Calculated properties

Sr$_{3}$CuAu$_{2}$ (space group Pnma) was studied in DFT (r2SCAN), where its compression modulus equals 37 GPa.

Within DFT (r2SCAN), In$_{7}$OsV$_{8}$O$_{32}$ (space group C2/m) is found to have a compression modulus of 91 GPa.

Within r²SCAN+rVV10, YbBi$_{2}$ (space group Cmcm) is found to have a compression modulus of 49 GPa.

Within DFT (r2SCAN), CoGaAl (space group Pnma) is found to have a compression modulus of 115 GPa.

Within DFT (r2SCAN), NdCu3S3 (space group P-31m, trigonal) is found to have a compression modulus of 84 GPa.

Rb2ZrV2O8 (space group P-3) was studied in r²SCAN+U, where its compression modulus equals 31 GPa.

BaCaGdBiO6 (space group P-1) was studied in DFT (r2SCAN), where its compression modulus equals 126 GPa.

Within DFT (r2SCAN), Mo$_{4}$Cr$_{5}$ (space group I4/mmm) is found to have a compression modulus of 163 GPa.

Within DFT (r2SCAN), Sn2Te3O8 (space group Cmcm) is found to have a compression modulus of 27 GPa.

RhCu$_{2}$ (space group P$\bar{3}$m1) was studied in r²SCAN+rVV10, where its compression modulus equals 206 GPa.

inverse spinel NiFe2O4 (space group Imma) was studied in r²SCAN+U, where its compression modulus equals 198 GPa. Measurements on NiFe2O4 (spinel, Fd-3m) find a bulk modulus of 182 GPa.

Within DFT (r2SCAN), Y$_{6}$BiSe$_{3}$ (space group P2$_{1}$/m) is found to have a compression modulus of 66 GPa.

MgHfB$_{4}$ (space group P6/mmm) was studied in DFT (r2SCAN), where its compression modulus equals 189 GPa.

monoclinic potassium hexafluoroyttrate was studied in DFT (r2SCAN), where its compression modulus equals 35 GPa.

CuGaSnSe4 (space group I-4) was studied in DFT (r2SCAN), where its compression modulus equals 39 GPa.

Within DFT (r2SCAN), AcPt2In (space group Pnma) is found to have a compression modulus of 100 GPa.

Ti$_{6}$CSe$_{2}$ (space group C2/m) was studied in DFT (r2SCAN), where its compression modulus equals 147 GPa.

Hf$_{3}$Ir$_{2}$In$_{3}$ (space group P$\bar{6}$2m) was studied in DFT (r2SCAN), where its compression modulus equals 144 GPa.

Ag2CdSnTe4 (space group I-4) was studied in r²SCAN+rVV10, where its compression modulus equals 44 GPa.

Within DFT (r2SCAN), CuPN2 (space group I-42d) is found to have a compression modulus of 222 GPa.

ABW-type RbAlSiO$_{4}$ was studied in DFT (r2SCAN), where its compression modulus equals 49 GPa.

Within DFT (r2SCAN), Mg31PtC48 (space group Cm) is found to have a compression modulus of 112 GPa.

Within DFT (LDA), B2 PdBe (space group Pm-3m) is found to have a compression modulus of 210 GPa.

Within DFT (r2SCAN), Pd$_{5}$Cu$_{2}$Au$_{5}$ (space group C2/m) is found to have a compression modulus of 168 GPa.

Within r²SCAN+rVV10, Ag$_{2}$ZnSnTe$_{2}$S$_{2}$ (space group Fmm2) is found to have a compression modulus of 54 GPa.

Nd$_{3}$GaC$_{3}$ (space group P6$_{3}$/m) was studied in r²SCAN+D4, where its compression modulus equals 101 GPa.

Cu$_{3}$VS$_{4}$ (space group I$\bar{4}$2m) was studied in r²SCAN+rVV10, where its compression modulus equals 94 GPa.

SrCu$_{2}$S$_{2}$ (space group I4$_{1}$/amd) was studied in DFT (r2SCAN), where its compression modulus equals 46 GPa.

BiZr4Te3 (space group Pmmn) was studied in r²SCAN+D4, where its compression modulus equals 45 GPa.

tetragonal BaGd$_{2}$Mn$_{2}$O$_{7}$ (space group P4$_{2}$/mnm) was studied in DFT (r2SCAN), where its compression modulus equals 156 GPa.

SrMo$_{2}$O$_{4}$(AsO$_{4}$)$_{2}$ (space group P2$_{1}$/c) was studied in DFT (r2SCAN), where its compression modulus equals 60 GPa.

Within r²SCAN+rVV10, Sc$_{4}$HgS$_{2}$ (space group Cmcm) is found to have a compression modulus of 94 GPa.